Simulation summary

Q: What does PBEsol give for rhombohedral F6 Mg1 V1 (R-3, #148)?
A: The spin polarisation near the Fermi level is 99.78 % and the largest spin moment on one atom is 0.834 μB.

Task: estimate the r2SCAN result for tungsten incorporated on the chromium sublattice (W_Cr) in tetragonal Cr1 Hf2 N4 Ti1 (I-4m2, #119) (1-in-4 replacement).
Answer: spin polarisation near the Fermi level 15.50 %

Task: estimate the r2SCAN result for tetragonal Cr1 N5 Ti2 Zr2(1 1 0) surface (I4/mmm, #139) (slab thickness = 4.4 Å).
Answer: spin polarisation near the Fermi level -1.87 % and largest spin moment on one atom 3.007 μB

Q: What does r2SCAN give for iron incorporated on the titanium sublattice (Fe_Ti) in NiAs-type TiS (1-in-18 replacement)?
A: The spin polarisation near the Fermi level is -1.38 % and the largest spin moment on one atom is 2.931 μB.

Q: What does r2SCAN give for tetragonal Cu1 Ni4 Pt4 (I4/mmm, #139)?
A: The spin polarisation near the Fermi level is -56.28 %, the largest spin moment on one atom is 0.881 μB and the energy of mixing from Ni8Cu and Pt8Cu in the I4/mmm structure is -41.92 meV/atom.

Q: What does r2SCAN give for tetragonal Co1 Ni2(0 0 1) surface (I4_1/amd, #141) (slab thickness = 5.2 Å) (remark: doubtful)?
A: The spin polarisation near the Fermi level is -71.13 %.

Task: estimate the PBEsol result for Heusler FeCo2Ge (remark: doubtful).
Answer: spin polarisation near the Fermi level -66.27 %

Task: estimate the PBEsol result for a slab cut parallel to the (0001) plane of Co1 Cu2 Ni3 (ca. 12 Å thick, outermost nickel exchanged for platinum) (remark: doubtful).
Answer: spin polarisation near the Fermi level -53.01 %

Task: estimate the BEEF-vdW result for a 2D slab of monoclinic Fe1 Ta1 Te3 (P2_1/m, #11) (1-layer-thick film) (remark: doubtful).
Answer: spin polarisation near the Fermi level 2.90 %

Q: What does PBEsol give for a slab cut parallel to the (10-10) plane of As2 Ni1 Ti6 (~12 Å thick, indexed on the ordered crystal's axes, outermost Ti replaced by Hf)?
A: The spin polarisation near the Fermi level is -6.41 % and the largest spin moment on one atom is 0.169 μB.

Task: estimate the r2SCAN result for a neutral Ce vacancy in CeNiGa6 (P4/mmm) (32-atom cell) (remark: doubtful).
Answer: spin polarisation near the Fermi level 53.75 % and net spin moment of the cell 1.863 μB

Task: estimate the PBEsol result for a neutral Os-on-U antisite in UOs3B2 (P6/mmm) (36-atom cell).
Answer: spin polarisation near the Fermi level 13.20 %

Task: estimate the PBEsol result for Y2CoNi3Si4 (P-4m2).
Answer: spin polarisation near the Fermi level 1.61 % and largest spin moment on one atom 0.264 μB

Q: What does WC give for the (110) surface of CoAgCu4 (P4mm) (3.7 Å film) (remark: doubtful)?
A: The spin polarisation near the Fermi level is -47.00 %.

Q: What does TASK give for triclinic Cr1 P4 Si4 (P1, #1) (remark: doubtful: the average over energy may be far from the value at the Fermi level itself, and can even change the other way)?
A: The spin polarisation near the Fermi level is -96.27 %.

Task: estimate the HSE06 result for tetragonal Ca1 Co4 In6(0 0 1) surface (I-42m, #121) (slab thickness = 9.5 Å) (remark: doubtful).
Answer: spin polarisation near the Fermi level 18.59 %

Q: What does r2SCAN give for vanadium incorporated on the aluminum sublattice in NiAs-type AlAs (1-in-36 replacement)?
A: The spin polarisation near the Fermi level is 13.64 %, the net spin moment of the cell is 2.11 μB and the largest spin moment on one atom is 2.140 μB.

Q: What does r²SCAN+rVV10 give for bromine incorporated on the oxygen sublattice (Br_O) in VO2(R) (1-in-16 replacement)?
A: The spin polarisation near the Fermi level is 98.00 %, the net spin moment of the cell is 9 μB and the largest spin moment on one atom is 1.110 μB.

Q: What does SOGGA11 give for monoclinic Fe3 Mn2 Ni5 (P2/m, #10)?
A: The spin polarisation near the Fermi level is 7.51 % and the largest spin moment on one atom is 2.372 μB.

Task: estimate the PBEsol result for hexagonal B6 Cr1 Hf2(10-10) surface (P6/mmm, #191) (slab thickness = 9.2 Å).
Answer: spin polarisation near the Fermi level 9.53 %

Q: What does r2SCAN give for silver incorporated on the molybdenum sublattice (Ag_Mo) (8-fold site) in rhombohedral Co7 Mo2 Nb3 W1 (R3m, #160) (1-in-8 replacement)?
A: The spin polarisation near the Fermi level is -20.54 % and the largest spin moment on one atom is 1.749 μB.

Q: What does GAM give for zirconium incorporated on the scandium sublattice (Zr_Sc) in monoclinic Cu2 O4 Sc1 (C2/c, #15) (1-in-4 replacement)?
A: The spin polarisation near the Fermi level is 29.61 %, the net spin moment of the cell is 4.362 μB and the largest spin moment on one atom is 0.297 μB.

Task: estimate the r²SCAN+rVV10 result for arsenic incorporated on the tellurium sublattice (As_Te) (next to 2 Mn and 1 Ti) in a sheet of Mn1 Te6 Ti2 (1-in-18 replacement) (remark: doubtful).
Answer: spin polarisation near the Fermi level 32.89 % and net spin moment of the cell 9.549 μB

Task: estimate the PBEsol result for orthorhombic Ba3 Co1 O8 Sr1 Ti1 (Amm2, #38).
Answer: spin polarisation near the Fermi level -64.59 %, largest spin moment on one atom 0.663 μB and energy of mixing from Sr4TiCoO8 and Ba4TiCoO8 in the Cmmm structure 12.36 meV/atom

Q: What does PBEsol give for the (11-20) surface of NiCu3Al (R3m) (9.1 Å film) (remark: doubtful)?
A: The spin polarisation near the Fermi level is -17.59 %.

Task: estimate the PBEsol result for L12 FePd3(3 1 1) surface (slab thickness = 4.6 Å) (remark: doubtful).
Answer: spin polarisation near the Fermi level -42.90 %

Q: What does r²SCAN+D3(BJ) give for orthorhombic Se5 V1 (Cmcm, #63)?
A: The spin polarisation near the Fermi level is 42.31 % and the largest spin moment on one atom is 1.285 μB.

Q: What does PBEsol give for gallium incorporated on the aluminum sublattice (Ga_Al) in Heusler NbCo2Al (1-in-8 replacement) (remark: doubtful: the average over energy may be far from the value at the Fermi level itself, and can even change the other way)?
A: The spin polarisation near the Fermi level is 15.13 %.

Task: estimate the r2SCAN result for Cl substituting for F in Rb2NaTiF6 (Fm-3m) (1 in 24).
Answer: spin polarisation near the Fermi level 100 %, net spin moment of the cell 4 μB and largest spin moment on one atom 0.781 μB

Q: What does PBEsol give for substitutional iron (Fe_Ag) in 3C-Ag (1-in-27 replacement)?
A: The spin polarisation near the Fermi level is -28.13 %.

Task: estimate the r²SCAN+D3(BJ) result for rhombohedral I3 Ni1 (R-3, #148).
Answer: spin polarisation near the Fermi level 87.76 % and largest spin moment on one atom 0.987 μB

Task: estimate the r2SCAN result for rhombohedral Bi1 F6 Ni1 (R-3, #148) (remark: doubtful).
Answer: spin polarisation near the Fermi level -26.32 %